Simulation summary

DFT-r2SCAN gives MoAs2 (Cmc21) a lattice parameter a of 3.275 Å, a cell length b of 11.76 Å and a c-axis lattice parameter of 5.321 Å.
DFT-r2SCAN gives the point defect C(O) (4-fold site) in orthorhombic VMgO3 (#63) (site fraction 1/18) a lattice parameter a of 5.272 Å, a cell length b of 10.09 Å, a c-axis lattice parameter of 5.233 Å, an average distance from the impurity site to the 4 nearest atoms of 1.989 Å and a relative change in mean atomic volume of 0.394 %.
DFT-r2SCAN predicts that orthorhombic Al7P3As3Sb (#44) has a lattice parameter a of 4.004 Å, a cell length b of 4.004 Å and a c-axis lattice parameter of 39.61 Å.
DFT-r2SCAN predicts that Au substituting for Mg in Mg2Sn2P3As (C2) (1 in 12) has a lattice parameter a of 12.95 Å, a cell length b of 5.932 Å, a c-axis lattice parameter of 5.984 Å, an average distance from the impurity site to the 4 nearest atoms of 2.481 Å and a relative change in mean atomic volume of -0.480 %.
DFT-r2SCAN gives LaScAgGa (F-43m) a lattice parameter a of 7.241 Å, a mass per unit volume of 6.323 g cm⁻³, an average nearest-neighbor distance of 3.136 Å and a separation of the closest pair of atoms of 3.136 Å.
DFT-HSE06 gives triclinic NbSi7N8O4 (#1) (middle dopant–dopant configuration) a lattice parameter a of 7.440 Å, a cell length b of 7.427 Å, a c-axis lattice parameter of 9.154 Å and a d_min(Nb–Nb) of 4.299 Å.
DFT-PBEsol predicts that orthorhombic InPt6Co (#47) has a lattice parameter a of 3.911 Å, a cell length b of 3.913 Å and a c-axis lattice parameter of 7.855 Å.
DFT-PBEsol predicts that a (100) film of LaIr2Al2 (about 8 Å thick (on the ordered crystal's own axes)) has a lattice parameter a of 4.262 Å, a cell length b of 10.20 Å, an average nearest-neighbor distance of 2.573 Å and a height difference Δz between the highest and lowest atoms of 6.791 Å.
DFT-r2SCAN predicts that the point defect Au(Zn) in tetragonal ZnPd4Y2Si3 (#115) (site fraction 1/4) has a lattice parameter a of 4.162 Å, a c-axis lattice parameter of 10.07 Å, an average distance from the impurity site to the 4 nearest atoms of 2.625 Å and a relative change in mean atomic volume of 0.759 %.
DFT-r2SCAN gives the point defect In(Fe) in trigonal Fe2CaBa3O9 (#164) (site fraction 1/4) a lattice parameter a of 5.735 Å, a c-axis lattice parameter of 7.250 Å, an average distance from the impurity site to the 6 nearest atoms of 2.133 Å and a relative change in mean atomic volume of 4.928 %.
DFT-r2SCAN gives monoclinic Ta3ZrC4 (#12) a lattice parameter a of 10.61 Å, a cell length b of 3.194 Å, a c-axis lattice parameter of 5.540 Å and a β angle of the conventional unit cell of 100.1 deg.
DFT-r2SCAN predicts that the point defect Ga(Pt) in tetragonal Pt2Si (doped with 3.12% gallium) has a lattice parameter a of 3.941 Å, a c-axis lattice parameter of 5.987 Å, an average distance from the impurity site to the 10 nearest atoms of 2.712 Å and a relative change in mean atomic volume of 0.296 %.
DFT-PBEsol predicts that the point defect O(F) in trigonal AgTeF6 (#163) (site fraction 1/24) has a lattice parameter a of 5.684 Å, a c-axis lattice parameter of 10.42 Å, a mean distance between the dopant and the closest atom of 1.810 Å and a relative change in mean atomic volume of -1.835 %.
DFT-r2SCAN gives alpha-MoB2 a lattice parameter a of 3.020 Å and a c-axis lattice parameter of 3.327 Å. As measured, it has a = 3.04, c = 3.07 Å (C32).
DFT-r2SCAN gives the point defect Re(Ti) in tetragonal TiSrO3 (site fraction 1/8) a lattice parameter a of 5.531 Å, a c-axis lattice parameter of 7.842 Å, an average distance from the impurity site to the 6 nearest atoms of 1.978 Å and a relative change in mean atomic volume of 0.651 %.
DFT-PBEsol predicts that a film, in (010) orientation, of AlNiCa (slab thickness of about 8 Å, surface indexed in the ordered cell) has a lattice parameter a of 5.394 Å, a cell length b of 5.561 Å, an average nearest-neighbor distance of 2.535 Å and a height difference Δz between the highest and lowest atoms of 6.392 Å.